{"formula": "Ca2MgZnN2I2", "sg": "Cmm2", "xc": "WC", "computed direct gap E_g,dir [eV]": 0.645}
{"formula": "ZrNb2N3", "sg": "Immm", "case": "+2.4% biaxial strain in the (100) plane", "xc": "LDA (VWN)", "average DOS within approximately ±0.2 eV of the Fermi level [states/eV per atom]": 0.392}
{"formula": "Zr3TiN4", "sg": "P4/mmm", "xc": "PET-MAD-S 1.6 (machine-learned potential)", "remark": "without LO-TO splitting", "ω_max(Γ) [1/cm]": 587}
{"formula": "HfPtS4", "sg": "P2/m", "xc": "PBE+D3(BJ)", "mean atomic volume [Å^3/atom]": 19.7}